PBEsol ΔSCF on r2SCAN+rVV10 geometries predicts that a C atom (in C13H17HfO; bonded to H, 2 C and Hf; one of 6 alike) of reacted Hf(MeCp)2Me(OMe) (split into C13H17HfO (on Ru) and CH3 (on Ru)) on clean Ru(0001) (coverage 0.63 per nm²) (remark: not checked against measurements; other products may be lower; a charge-transfer final state, so the main line may lie higher) has a core-level C 1s binding-energy shift (relative to C bonded to H, 2 C and Hf in gaseous Hf(MeCp)2Me(OMe), 1.41, 1.42 and 2.49 Å from its heavy neighbours, after adding the adsorbate-free surface's work function) of -0.18 eV.

r2SCAN ΔSCF on r2SCAN+rVV10 geometries gives a C atom (in C9H27N3Sn; bonded to 3 H and N; one of 6 alike) of reacted Sn(iPr)(NMe2)3 (turned into C9H27N3Sn (with H2 from the slab, on O)) on OH-terminated α-cristobalite SiO2(101) bearing 4.9 single Si–OH groups per square nanometer (coverage 0.61 per nm²) (remark: not checked against measurements; other products may be lower) a core-level C 1s binding-energy shift (relative to C bonded to 3 H and N in gaseous Sn(iPr)(NMe2)3) of 0.85 eV, an initial-state part of the C 1s shift (relative to C bonded to 3 H and N in gaseous Sn(iPr)(NMe2)3) of 1.39 eV and a final-state (screening) part of the C 1s shift (relative to C bonded to 3 H and N in gaseous Sn(iPr)(NMe2)3) of -0.54 eV.

PBEsol ΔSCF on r2SCAN+rVV10 geometries predicts that a C atom (bonded to 3 F and C; one of 2 alike) of intact adsorbed hexafluoroacetylacetone (enol) on bare monoclinic HfO2(-111) (coverage 0.76 per nm²) (remark: not checked against measurements; at best metastable, as a reacted form is lower) has a shift in C 1s binding energy from that of C bonded to 3 F and C in hexafluoroacetylacetone vapor (1.34, 1.34, 1.34 and 1.52 Å from its non-hydrogen neighbors) of -1.49 eV.

r2SCAN ΔSCF on r2SCAN+rVV10 geometries gives a C atom (bonded to H and 2 C) of intact adsorbed thiophene on bare α-Al2O3(0001) (coverage 0.73 per nm²) (remark: not checked against measurements) a core-level C 1s binding-energy shift (relative to C bonded to H and 2 C in gaseous thiophene) of 0.11 eV, an initial-state part of the C 1s shift (relative to C bonded to H and 2 C in gaseous thiophene) of 1.06 eV and a final-state (screening) part of the C 1s shift (relative to C bonded to H and 2 C in gaseous thiophene) of -0.95 eV.